Simulation summary

A Ga–Ga defect pair (Ga_{As}–Ga_{As}) in ZB GaAs (charge -1, spin 1/2, about C1 symmetry, nucleus: Ga with 4 Ga at 2.39 to 2.55 Å, part of the defect and with the most spin) was studied in PBEsol on HSE06 geometries (remark: sensitive to the k-mesh; rough, as it's sensitive to the k-mesh; the isotropic part lacks core polarization), where its isotropic hyperfine parameter a(⁶⁹Ga) equals -13.5 MHz and its ⁶⁹Ga anisotropic hyperfine parameter b (A∥ = a + 2b) equals 47.2 MHz.
Within rev-vdW-DF2, the band of the symmetric Si-C stretch of CH3 bonded to Si (one mode per cell) at the reacting site after the step SiMe3Cl → SiMe3* + Cl* on unpassivated Si(100) reconstructed into asymmetric dimers with p(2×2) periodicity (cell area 1.2 nm²) (remark: not checked against measurements; the product may have lower forms) is found to have an infrared intensity I_⊥ (per cell, field perpendicular to the surface plane) of 3.7 km/mol.
Within harmonic transition-state theory on optB88-vdW//rev-vdW-DF2, Si2H6* dissociation to 2 SiH3* on Mo(321) pre-covered with 5.4 Si atoms/nm² (surface cell area 1.11 nm²) (remark: the same calculation in rev-vdW-DF2 missed its lab check on clean surfaces' barriers; an adsorbed state may be short-lived; the barrier may be far too high, as the top wasn't joined to the reactant; no saddle, as the path falls straight to the products; further bonds break past the saddle) is found to have a log10 of the reverse rate constant in s⁻¹ at 300 °C, per site at unit coverages of -2.7.
adsorbed CH3NCH2CH(CH3)O → adsorbed CH3CHCH2NCH3 + adsorbed O on θ-CuAl2(101) with Al/Cu termination was studied in r²SCAN+rVV10//rev-vdW-DF2 (remark: the same calculation in rev-vdW-DF2 missed its lab check), where its E_a from the adsorbed reactant equals 0.90 eV.
Within optB88-vdW//rev-vdW-DF2, *CH2 → *CH + *H on the Al/Ru-terminated RuAl(110) facet (remark: not checked against measurements) is found to have a reaction energy for separately adsorbed reactants and products of -0.60 eV.
A La–Li defect pair (La_{Hf}–Li_{i}) in monoclinic HfO2 (charge +2, spin 1, about C1 symmetry, nucleus: Hf with 7 O at 2.01 to 2.38 Å and 1 Li at 2.78 Å, 3.96 Å from the atom with the most spin) was studied in DD-PBE0 on HSE06 geometries, where its ∫(ρ↑ − ρ↓) dV over the atom's Voronoi cell equals -0.013 electrons.
Within PBEsol, Mo substituted on the Cu sublattice at the Al-terminated θ-CuAl2(001) ‖ O-terminated α-quartz SiO2(0001) coincidence interface (1.08 nm² of interface per solute atom, surface cell ratio 3:5, relative rotation 15°, residual SiO2 strain 3.5% / -0.4%) (remark: not checked against measurements; an idealized interface, with no sites tried inside the SiO2; the partner has distorted) is found to have an E_seg at the most stable segregation site, relative to a substitutional site in bulk CuAl2 (negative if bound) of -1.13 eV.
The reaction Ti(OiPr)2* + iPrOH(g) → Ti(OiPr)3* + H* (on O) at a top Ti atom (originally bonded to 5 O) on uncovered (110) surface of TiO2 in the rutile structure (1.15 nm² surface cell) was studied in RPBE//r²SCAN+rVV10 (remark: not checked against measurements; a state may be metastable; sensitive to the slab's thickness), where its reaction energy ΔE for taking up the ligand equals -0.64 eV.
Within HSE06, an N dangling bond (backed by two Si) with O in place of the N near the interface of nitrided SiO2 on Si(110) (depth in Si = 0.2 Å, relative to interface 2) (remark: one site in one model; the defect moves or rebonds away from this site; not checked against measurements) is found to have a passivation energy with atoms taken from or released to O2 and N2 molecules, E_F at mid-gap of Si (negative exothermic) of -3.59 eV.
the aqueous cleavage of the Sc-N bond of ScCl2(H2O)-NHSc(OH)2(H2O) (a cluster model of ScN) by H2O2 (keeping its O-O bond) (microsolvated by 3 extra waters, 1 mol/L etchant, metal binds the entering ligand first) was studied in PBE0-D3(BJ)/SMD//B3LYP-D4 (remark: this method missed its lab check; rough, as its top isn't a saddle; the metal has fewer neighbors than in many solids, so may react far more easily than its film; the metal may hold too few waters; ωB97M-V's barriers on metals are below measured ones; forms with a further bridge, which can be much lower, were left out), where its largest free energy barrier at 25 °C measured from the reactants or any preceding minimum equals 55.8 kJ/mol and its log10(k_Eyring/s⁻¹) per bond at 25 °C with 1 mol/L etchant equals 3.0.
a heterobilayer with GaS on top of polar CuBiP2S6 (√3×√3 supercell stacked on 1×1 with a 30° rotation, lattice mismatch taken up by the polar layer, whose dipole points away from the GaS on its side without Cu) was studied in optB86b-vdW (remark: not checked against measurements), where its VBM energy with the top-side vacuum level set to zero equals -6.230 eV and its CBM energy referenced to the top-surface vacuum level equals -4.251 eV.
Within PBEsol ΔSCF on r²SCAN+rVV10 geometries, a C atom (in C2H6Al; bonded to 3 H and Al; one of 2 alike) of the adsorbed product of the step AlMe3 → AlMe2* + Me* on W(110), with half a layer of O in threefold hollows (2×1) (coverage 0.88 per nm²) (remark: its lab check passed, but had no case like this; the product may have lower forms) is found to have an E_B(C 1s) (E_F = 0, calibrated to one experimental line) of 283.27 eV.